DFT results

gaseous W(CO)4(thf), name: tetracarbonyl(tetrahydrofuran)tungsten by ωB97X-D3(BJ) => Hirshfeld charge on the W atom 0.12 e, least positive Hirshfeld charge on one carbonyl ligand -0.15 e, most positive Hirshfeld charge on one carbonyl ligand -0.07 e, Hirshfeld charge on the tetrahydrofuran ligand 0.32 e